Computed values

* Mo3N2 (R-3c), (10-11) surface, 8.3 Å film: r2SCAN surface energy 2.21 J/m2
* cubic In1 Y2 Zn1 (#225), (110) surface, 10.3 Å slab: r2SCAN+SOC surface energy 1.08 J/m2
* tetragonal Hf1 Ni2 Si2 (#129), (100) surface, 3.7 Å slab: PBEsol surface energy 2.13 J/m2
* orthorhombic Ba1 Ga6 Mg2 (#71), (100) surface, 8.6 Å slab: TM (remark: doubtful: it includes the strain energy of another functional's geometry) surface energy 0.93 J/m2
* tetragonal Ba1 Ca1 Sb1 (#129), (101) surface, 12.9 Å slab: LDA surface energy 0.80 J/m2
* rhombohedral Na1 S2 Zr1 (#166), (11-20) surface, 3.6 Å slab: r2SCAN+SOC surface energy 0.74 J/m2
* tetragonal Ag1 Ca1 La1 Y1 (#99), (110) surface, 12.8 Å slab: PBEsol surface energy 0.81 J/m2
* trigonal As1 Cl1 Cu2 (#156), (11-20) surface, 6.6 Å slab: PET-OMat-S (machine-learned potential) surface energy -0.04 J/m2
* rhombohedral Ba1 Pb3 (#166), (0001) surface, 22.6 Å slab: LDA (remark: doubtful: it includes the strain energy of another functional's geometry) surface energy 0.51 J/m2
* Zr3GaN (Cmcm), (110) surface, 12.9 Å film: LDA (remark: doubtful: it includes the strain energy of another functional's geometry) surface energy 2.35 J/m2
* monoclinic Al1 Ga2 In1 S6 (#15), (001) surface, 12.4 Å slab: r2SCAN surface energy 0.49 J/m2
* orthorhombic O1 S1 Y1 (#64), (110) surface, 10.2 Å slab: LDA (remark: doubtful: it includes the strain energy of another functional's geometry) surface energy 1.31 J/m2
* Sr2CoReO6 (P21/c), (010) surface, 5.5 Å film: r2SCAN+rVV10 (remark: not the ground state; doubtful: it includes the strain energy of another functional's geometry) surface energy 1.23 J/m2
* orthorhombic Rh5 Sn1 (#65), (010) surface, 5.8 Å slab: PBEsol surface energy 2.84 J/m2
* CoNi4 (I4/m), (100) surface, 8.2 Å film: EAM (force field) surface energy 2.50 J/m2
* tetragonal Mo1 Pd1 V2 (#123), (110) surface, 4.3 Å slab: HSE06 (remark: doubtful: it includes the strain energy of another functional's geometry) surface energy 2.09 J/m2